First-principles data

formula	space group	system	functional	remark	result
β-Ga2O3	C2/m	Li on Ga's site, charge -1, spin 1/2, on the Ga site with 4 O at a mean 1.84 Å, about Cs symmetry, nucleus: Ga with 4 O at 1.83 to 1.86 Å, 4.27 Å from the atom with the most spin	HSE06	-	quadrupole coupling eQVzz/h of ⁶⁹Ga 15.7 MHz; field-gradient asymmetry η 0.76; net spin on the atom (in its Voronoi cell) -0.001 electrons
wurtzite GaN	P6_3mc, #186	(B_Ga + Cd_Ga) complex, charge 0, spin 1/2, about C1 symmetry, nucleus: Ga with 4 N at 1.91 to 2.04 Å, 2.04 Å from the atom with the most spin	HSE06	-	quadrupole coupling eQVzz/h of ⁶⁹Ga 24.5 MHz; field-gradient asymmetry η 0.45; net spin on the atom (in its Voronoi cell) -0.006 electrons; net s spin on the atom (in its PAW sphere) -0.004 electrons; net p spin on the atom (in its PAW sphere) -0.009 electrons; net d spin on the atom (in its PAW sphere) 0.007 electrons
low quartz (SiO2)	-	(Ga_Si + P_Si) complex, charge +1, spin 1/2, about C1 symmetry, nucleus: Ga with 4 O at 1.75 to 1.92 Å, part of the defect, 1.92 Å from the atom with the most spin	DD-PBE0 on HSE06 geometries	HSE06, which gave the structure, may spread the hole too far; the sign means little, as η is near 1	quadrupole coupling eQVzz/h of ⁶⁹Ga -48.9 MHz
monoclinic InGaZnO4	P2/m, #10	Rh_Ga defect, Ga and Zn ordered in rows, charge -1, spin 1/2, about Cs symmetry, nucleus: Ga with 5 O at 1.87 to 2.15 Å, 5.51 Å from the atom with the most spin	r2SCAN on HSE06 geometries	-	quadrupole coupling eQVzz/h of ⁶⁹Ga 7.28 MHz; net spin on the atom (in its Voronoi cell) 0.001 electrons
cubic MgO	Fm-3m, #225	(Ga_Mg + H_i) complex, charge +1, spin 1/2, about C4v symmetry, nucleus: Ga with 1 H at 1.70 Å and 5 O at 1.85 to 2.12 Å, part of the defect, 1.7 Å from the atom with the most spin	DD-PBE0 on HSE06 geometries	this charge is never the stable one	quadrupole coupling eQVzz/h of ⁶⁹Ga -52.7 MHz; net spin on the atom (in its Voronoi cell) 0.206 electrons
monoclinic ZrO2	P2_1/c, #14	(Ga_Zr + Sc_Zr) complex, charge -1, spin 1/2, about C1 symmetry, nucleus: Ga with 6 O at 1.92 to 2.11 Å, part of the defect, 2.11 Å from the atom with the most spin	DD-PBE0 on HSE06 geometries	this charge is never the stable one	quadrupole coupling eQVzz/h of ⁶⁹Ga 20.3 MHz; net spin on the atom (in its Voronoi cell) -0.007 electrons